Calculated properties

According to PBEsol on HSE06 geometries, the N-Zn pair (N_O–Zn_Al) in alpha-alumina [R-3c] (charge 0, spin 1, about C1 symmetry, nucleus: O with 4 Al at 1.85 to 2.01 Å, 2.63 Å from the atom with the most spin) has a ¹⁷O isotropic hyperfine coupling constant of -3.60 MHz, an anisotropic ¹⁷O hyperfine coupling constant b (A∥ = a + 2b) of -5.19 MHz, a ¹⁷O quadrupole coupling constant of 1.67 MHz and an integrated spin magnetization in the atom's Voronoi volume of 0.059 electrons. At the DFT-HSE06 level, a Ga vacancy defect in zinc-blende gallium phosphide (M_tot = 3 μ_B at q = 0, M_tot = 2 μ_B at q = -1) (remark: the spin is unsure; from an extrapolated curve; such barriers missed their lab check, and real ones can be far lower) shows a classical e⁻ capture barrier (CCD curve crossing, q_initial = 0) of 2.10 eV and a height of the crossing point above the initial-state minimum in the configuration coordinate diagram, hole capture at q = -1 of 0.13 eV. According to r²SCAN+rVV10, a Pca2_1 Hf0.5Zr0.5O2 (001) slab in vacuum (6 cation layers) (polar axis c, Hf and Zr in alternate planes, 1×2 cell, with 2 × (OH⁻ added on the positive face and H⁺ added on the negative face), doped with 1 La for Hf and 1 F for O per 53 Å² cell, dopants in the outermost cation layer at the polarization's negative face) (remark: not checked against measurements) has a shortest interatomic distance between La and F of 2.85 Å and an average change in the vectors between bonded atoms far from any dopant of 0.01 Å. According to DFT-HSE06, a near-interface N dangling bond back-bonded to two Si and one Ga for Si3N4 on polar GaN faces (Si3N4/GaN interface #1 (Ga-polar, (0001)), 1.3 Å on the amorphous Si3N4 side) (remark: one site in one model; the glass itself may hold the carrier; the carrier is trapped on other atoms nearby; involves a charge at which the stack's own anions bond to each other; this method missed its lab check) has a +1/0 trap level above the GaN valence band edge of 0.99 eV, a (+1/0) charge transition level below the CBM of GaN of 2.22 eV, an ε(+1/0) − E_VBM, a-Si3N4 of 0.50 eV and a thermodynamic transition level (+1/0), energy below the conduction band minimum of amorphous Si3N4 of 3.94 eV.